Computed values

Calculations on KLaHf2O6 [Amm2, no. 38] (P = 8 GPa, initial space group Cm) with PET-OMAD-S (machine-learned potential) yield an enthalpy relative to the Amm2 phase of 0.000 meV/atom.